clean (0001) facet of Ru, reaction [CH3O3S]* + Ru(EtCp)2 → EtCp* + [CH3O3S]Ru(EtCp)* (Ru(EtCp)2 = bis(ethylcyclopentadienyl)ruthenium) at a full inhibitor layer of methanesulfonic acid (bound by MeSO3H → CH3SO3* + ½ H2; 5.7 per nm²), less one molecule per cell,, supercell area 1.57 nm², p_gas = 10 Pa; transition-state theory on r²SCAN+rVV10 (remark: not checked against measurements; from a constrained structure, not a true saddle; with estimated vibrations); log10 of the first-order pre-exponential factor for reaction of the adsorbed species in s⁻¹ at 250 °C 12.8; log10 of the surface reaction rate constant relative to the adsorbed state, k in s⁻¹, T = 250 °C -59.5
amorphous Si3N4 with 4.3 NH2 and 4.3 NH per nm², reaction Ru(PhEt)(Et-chd) → Ru(PhEt)* + Et-chd (Ru(PhEt)(Et-chd) = (1-ethyl-1,4-cyclohexadiene)(ethylbenzene)ruthenium) at a full inhibitor layer of acetylacetone (enol) (bound by Hacac + NH2* → C5H7O2* + NH3; 3.4 per nm²), less one molecule per cell,, 1.16 nm² cell, gas at 10 Pa; transition-state theory on r²SCAN+rVV10 (remark: not checked against measurements; from a constrained structure, not a true saddle; its edge-sharing tetrahedra may be unusually reactive; one patch of a glass that a learned potential made; the slab has a lower form; with estimated vibrations); log10 of the first-order pre-exponential factor for reaction of the adsorbed species in s⁻¹ at 250 °C 16.0; log10 of the surface reaction rate constant relative to the adsorbed state, k in s⁻¹, T = 250 °C 6.4
amorphous Al2O3 (OH density 7.2 nm⁻²) bearing the surface product of Mo(C6H6)2 → Mo(C6H6)* + C6H6, reaction Mo(C6H6)* + H2 → MoH(C6H6·H)*, supercell area 1.11 nm², p_gas = 10 Pa; transition-state theory on r²SCAN+rVV10 (remark: not checked against measurements; a lower path may exist; one patch of a glass that a learned potential made; the precursor's own reaction is doubtful; the slab has a lower form; with estimated vibrations); log10 of the first-order pre-exponential factor for reaction of the adsorbed species in s⁻¹ at 250 °C 13.4; log10 of the surface reaction rate constant relative to the adsorbed state, k in s⁻¹, T = 250 °C 2.8
OH-terminated amorphous SiO2 (4.1 OH nm⁻²), reaction [C2H3O2]* + Ru(dmpd)2 → dmpd* + [C2H3O2]Ru(dmpd) (Ru(dmpd)2 = bis(2,4-dimethylpentadienyl)ruthenium) at a full inhibitor layer of acetic acid (bound by AcOH + OH* → C2H3O2* + H2O; 3.4 per nm²), supercell area 1.45 nm², p_gas = 10 Pa; transition-state theory on r²SCAN+rVV10 (remark: not checked against measurements; a higher saddle may lie on the way; from a constrained structure, not a true saddle; one patch of a glass that a learned potential made; the slab has a lower form; with estimated vibrations); log10 of the first-order pre-exponential factor for reaction of the adsorbed species in s⁻¹ at 250 °C 13.5; log10 of the surface reaction rate constant relative to the adsorbed state, k in s⁻¹, T = 250 °C -20.7
clean (110) facet of Mo, reaction [C5H7O2]* + Mo(NMe2)4 → NMe2* + [C5H7O2]Mo(NMe2)3* (Mo(NMe2)4 = tetrakis(dimethylamido)molybdenum) at a full inhibitor layer of acetylacetone (enol) (bound by Hacac → C5H7O2* + ½ H2; 3.3 per nm²), supercell area 1.54 nm², p_gas = 10 Pa; transition-state theory on r²SCAN+rVV10 (remark: not checked against measurements; from a constrained structure, not a true saddle; with estimated vibrations); log10 of the first-order pre-exponential factor for reaction of the adsorbed species in s⁻¹ at 250 °C 9.4; log10 of the surface reaction rate constant relative to the adsorbed state, k in s⁻¹, T = 250 °C -32.9
clean TiN(100), reaction Ru(tmm)(CO)3 → Ru(tmm)(CO)2* + CO* (Ru(tmm)(CO)3 = tricarbonyl(trimethylenemethane)ruthenium) at a full inhibitor layer of butanal (bound by butanal → C4H7O* + ½ H2; 5.6 per nm²), less one molecule per cell,, supercell area 1.78 nm², p_gas = 10 Pa; transition-state theory on r²SCAN+rVV10 (remark: not checked against measurements; with estimated vibrations); log10 of the first-order pre-exponential factor for reaction of the adsorbed species in s⁻¹ at 250 °C 11.3; log10 of the surface reaction rate constant relative to the adsorbed state, k in s⁻¹, T = 250 °C -11.8
AlN(0001) with a mixed 3:1 NH2:NH3 termination, one group on every top Al atom, reaction N-H* + Ru(cymene)(chd) → N-Ru(chd)(cymene·H)* (Ru(cymene)(chd) = (1,3-cyclohexadiene)(p-cymene)ruthenium), supercell area 1.00 nm², p_gas = 10 Pa; transition-state theory on r²SCAN+rVV10 (remark: this method missed its lab check on sticking probabilities; a lower path may exist; crowded by its periodic images; the polar slab has an unscreened field; with estimated vibrations); log10 of the first-order pre-exponential factor for reaction of the adsorbed species in s⁻¹ at 250 °C 11.9; log10 of the surface reaction rate constant relative to the adsorbed state, k in s⁻¹, T = 250 °C -12.6
W(110) with a (2×1) array of threefold-coordinated O adatoms at a coverage of 0.5 ML, reaction aniline → C6H6N* + H* (by C-H scission, with the H going to the surface's O), supercell area 1.13 nm², p_gas = 10 Pa; transition-state theory on r²SCAN+rVV10 (remark: this method missed its lab check on sticking probabilities; with estimated vibrations); log10 of the first-order pre-exponential factor for reaction of the adsorbed species in s⁻¹ at 250 °C 12.6; log10 of the surface reaction rate constant relative to the adsorbed state, k in s⁻¹, T = 250 °C 2.3
clean (111) facet of Cu, reaction HfCp(NMe2)3 → C11H22HfN3* + H* (by C-H scission; HfCp(NMe2)3 = (cyclopentadienyl)tris(dimethylamido)hafnium) at a full inhibitor layer of butylphosphonic acid (bound by BuPO3H2 → PC4H10O3* + ½ H2; 5.4 per nm²), supercell area 1.48 nm², p_gas = 10 Pa; transition-state theory on r²SCAN+rVV10 (remark: not checked against measurements; a surface atom is drawn up, over an unknown barrier; from a constrained structure, not a true saddle; the inhibitors move aside, over an unknown barrier; with estimated vibrations); log10 of the first-order pre-exponential factor for reaction of the adsorbed species in s⁻¹ at 250 °C 12.7; log10 of the surface reaction rate constant relative to the adsorbed state, k in s⁻¹, T = 250 °C -26.9
clean (111) facet of Pt, reaction HfCp2Cl2 → Hf(C5H5)Cl2* + C5H5* (HfCp2Cl2 = dichlorobis(cyclopentadienyl)hafnium), supercell area 1.07 nm², p_gas = 10 Pa; transition-state theory on r²SCAN+rVV10 (remark: this method missed its lab check on sticking probabilities; a lower, reacted state exists; its electronic state is in doubt; the saddle covers only part of the step; the saddle may be that of another motion; with estimated vibrations); log10 of the first-order pre-exponential factor for reaction of the adsorbed species in s⁻¹ at 250 °C 12.5; log10 of the surface reaction rate constant relative to the adsorbed state, k in s⁻¹, T = 250 °C 8.2
OH-terminated amorphous HfO2 (6.7 OH nm⁻²), reaction O-[C6H11]* + Ru(EtCp)2 → O-Ru(EtCp)* + [C6H11]EtCp (Ru(EtCp)2 = bis(ethylcyclopentadienyl)ruthenium) at a full inhibitor layer of 3-hexyne (bound by hexyne + H* → C6H11*; 2.5 per nm²), less one molecule per cell,, supercell area 1.19 nm², p_gas = 10 Pa; transition-state theory on r²SCAN+rVV10 (remark: not checked against measurements; crowded by its periodic images; one patch of a glass that a learned potential made; with estimated vibrations); log10 of the first-order pre-exponential factor for reaction of the adsorbed species in s⁻¹ at 250 °C 12.5; log10 of the surface reaction rate constant relative to the adsorbed state, k in s⁻¹, T = 250 °C -20.1
monoclinic ZrO2(-111), hydroxylated (4.5 bridging OH per nm²), reaction [C2H3O2]* + MoO2Cl2 → Cl* + [C2H3O2]MoO2Cl* at a full inhibitor layer of acetic acid (bound by AcOH + OH* → C2H3O2* + H2O; 4.5 per nm²), less one molecule per cell,, supercell area 1.33 nm², p_gas = 10 Pa; transition-state theory on r²SCAN+rVV10 (remark: not checked against measurements; from a constrained structure, not a true saddle; the constraint may raise the top; with estimated vibrations); log10 of the first-order pre-exponential factor for reaction of the adsorbed species in s⁻¹ at 400 °C 13.2; log10 of the surface reaction rate constant relative to the adsorbed state, k in s⁻¹, T = 400 °C -1.3